DFT results

| crystal | system | method | remark | result |
|---|---|---|---|---|
| wurtzite Ga0.75Sc0.25N doped with 12.5% La on the cation sites | stress-free, one quasi-random Ga30Sc12La6N48 cell, single domain | LDA | not checked against measurements | elastic constant C11 225 GPa; elastic constant C12 133 GPa; elastic constant C13 113 GPa; elastic constant C33 203 GPa; elastic constant C44 61 GPa |
| Hf0.5Zr0.5O2 (polar orthorhombic, No. 29) doped with In and Nb on 12.5% and 12.5% of the cation sites respectively | stress-free, one quasi-random Hf12Zr12In4Nb4O64 cell, single domain, axis 1 the long one and 3 along the polarization as counted from fluorite | PBEsol | not checked against measurements | elastic constant C11 310 GPa; elastic constant C22 361 GPa; elastic constant C33 351 GPa; elastic constant C23 122 GPa; elastic constant C13 90 GPa; elastic constant C12 124 GPa |